## amorphous SiO2 with 4.1 OH per nm², full inhibitor layer of 1,2-ethanedithiol (bound by ethanedithiol → C2H5S2* + H*, opening a bond of the surface), 1.45 nm² cell, 3.4 molecules per nm²
r²SCAN+rVV10 results
remark: one patch of a glass that a learned potential made; sensitive to the site; the slab has a lower form; this layer may not form
slab highest occupied molecular orbital (HOMO) energy, E − E_vac: -5.95 eV
lowest unoccupied level of the slab relative to vacuum: -2.16 eV

## β-Si3N4(0001) with 6.0 × 10¹⁴ NH2/cm² and 6.0 × 10¹⁴ NH/cm², etch step (*N)2(*NH)Si(CH3) + H2O(g) → (*N)2Si(CH3)(OH)···*NH2 (H2O adding across the Si-N back bond (to *NH)), simulation box with 1.50 nm² in-plane area
r²SCAN+rVV10 results
highest occupied orbital energy of the initial slab on the absolute vacuum scale: -4.31 eV
E_LUMO (slab, before reaction, vs. vacuum): -0.57 eV
μ⊥(TS) − μ⊥(initial surface) per cell, positive toward the vacuum: -0.14 e Å

## Si(111):H, one H on each top Si atom, after substituting Cl for 0.9 H per nm², periodic surface cell, 1.15 nm² in area
r²SCAN+rVV10 results
remark: this method missed its lab check on level shifts
Ev of the slab relative to E_vac: -5.13 eV
LUMO energy of the slab with respect to the vacuum level: -3.84 eV

## clean (0001) face of α-phase Al2O3, etch step (*Br)2(*O)3AlBr → the surface without it + AlBr3(g) (AlBr3 leaving; once the site has reacted with 3 HBr), simulation box with 1.37 nm² in-plane area
r²SCAN+rVV10 results
highest occupied orbital energy of the initial slab on the absolute vacuum scale: -6.96 eV
E_LUMO (slab, before reaction, vs. vacuum): -2.46 eV

## Si0.5Ge0.5(100)-2×1 with one Cl saturating the dangling bond of each dimer atom, etch step (*Ge)SiCl3 → *GeCl + SiCl2(g) (SiCl2 leaving; once the site has reacted with 2 HCl), Si center with initial d(Si–Cl) = 2.03, 2.03, 2.04 Å and d(Si–Ge) = 2.43 Å, breaking both the 2.03 and 2.43 Å bonds, cell area 1.22 nm²
r²SCAN+rVV10 results
remark: includes the strain of a crowded layer; its k-points omit Γ, so the gap may be too wide; one random arrangement of the alloy
highest occupied orbital energy of the initial slab on the absolute vacuum scale: -6.27 eV
E_LUMO (slab, before reaction, vs. vacuum): -4.67 eV

## bare bixbyite In2O3(111), etch step CH3Cl(g) → CH3 (on 1 O) + Cl (on 2 In) (CH3Cl breaking its C-Cl bond), 1.78 nm² cell
r²SCAN+rVV10 results
highest occupied orbital energy of the initial slab on the absolute vacuum scale: -6.52 eV
E_LUMO (slab, before reaction, vs. vacuum): -5.13 eV
μ⊥(TS) − μ⊥(initial surface) per cell, positive toward the vacuum: -0.02 e Å

## H-covered Ge(111) with one adatom bound to each topmost Ge, etch step (*Ge)3GeH + HF(g) + HF(g) → (*Ge)3GeF + HF(g) + H2(g) (HF replacing H, with a second HF as the proton's relay), simulation box with 1.25 nm² in-plane area
r²SCAN+rVV10 results
remark: its k-points omit Γ, so the gap may be too wide
highest occupied orbital energy of the initial slab on the absolute vacuum scale: -4.69 eV
E_LUMO (slab, before reaction, vs. vacuum): -3.21 eV
vacuum-aligned highest occupied level of the product slab, free of gaseous products: -4.99 eV

## NH2/H-terminated AlN(10-10) (one NH2 per surface Al, one H per surface N), reaction N-AlMe(OiPr)* + NH2 → N-AlMe(OCMe2)* + NH3 (hydrogen abstraction by a radical; following N-H* + AlMe2(OiPr) → N-AlMe(OiPr)* + CH4; the grafted Al is bonded to one N and one NH2 of the surface), simulation box cross-sectional area: 0.93 nm2
r²SCAN+rVV10 results
top of the slab's occupied states referenced to vacuum before the step: -5.24 eV
pre-reaction slab LUMO (vs. vacuum): -1.06 eV
vacuum-aligned highest occupied eigenvalue of the slab in the final state without any gas-phase product: -3.45 eV
lowest unoccupied energy level of the product slab with respect to vacuum, without any gaseous by-product: -1.26 eV

## hydroxylated monoclinic HfO2(001) surface bearing 7.6 bridging OH/nm², after 3.8 OH/nm² were substituted by Cl, periodic surface cell, 1.05 nm² in area
r²SCAN+rVV10 results
Ev of the slab relative to E_vac: -7.54 eV
LUMO energy of the slab with respect to the vacuum level: -3.12 eV

## a-InGaZnO4 surface with an areal OH density of 6.9 × 10¹⁴ cm⁻², reaction O-H* + InCl3 → O-InCl2* + HCl (first ligand exchange), simulation box cross-sectional area: 1.16 nm2
r²SCAN+rVV10 results
remark: one patch of a glass that a learned potential made
vacuum-aligned highest occupied eigenvalue of the slab in the final state without any gas-phase product: -6.51 eV
lowest unoccupied energy level of the product slab with respect to vacuum, without any gaseous by-product: -4.68 eV
difference in surface-normal dipole per cell, reacted surface without any gaseous product minus the step's starting surface (positive towards the vacuum): -0.45 e Å

## bare wurtzite ZnO(10-10), etch step CHF3(g) → CHF2 (on 1 O) + F (on 2 Zn) (CHF3 breaking its C-F bond), 1.34 nm² cell
r²SCAN+rVV10 results
highest occupied orbital energy of the initial slab on the absolute vacuum scale: -5.91 eV
E_LUMO (slab, before reaction, vs. vacuum): -4.68 eV
μ⊥(TS) − μ⊥(initial surface) per cell, positive toward the vacuum: 0.19 e Å

## fluorinated monoclinic ZrO2(-111), with 18.0 F per nm², etch step HBr(g) → Br (on 1 Zr) + H (on 1 O) (HBr splitting its H-Br bond, starting over Zr and O), simulation box with 1.33 nm² in-plane area
r²SCAN+rVV10 results
remark: the surface is metastable, as it has a lower form
highest occupied orbital energy of the initial slab on the absolute vacuum scale: -9.62 eV
E_LUMO (slab, before reaction, vs. vacuum): -4.91 eV
μ⊥(TS) − μ⊥(initial surface) per cell, positive toward the vacuum: -0.08 e Å